We ran r2SCAN on an O atom (bonded to 2 In, 1 Ga and 1 Zn; to 1 In, 1 Ga and 1 Zn without the defect; 2.81 Å from the defect) at interstitial H (charge -1; as H on metal; nearest metals In at 1.8 Å, In at 2.8 Å, Zn at 3.1 Å, Ga at 3.1 Å and Zn at 3.3 Å) in amorphous InGaZnO4 (cooled at 270 K/ps) (remark: not checked against measurements; a learned potential made the glass; usually not the lowest form at this charge; without the cell's charged background, about 0.2 eV higher per unit of positive charge; with the core hole its sign may differ) and found that its initial-state contribution to the O 1s binding energy shift from the average over O atoms in the defect-free film is -0.26 eV and its change in the atom's initial-state O 1s binding energy on introducing the defect is 0.00 eV.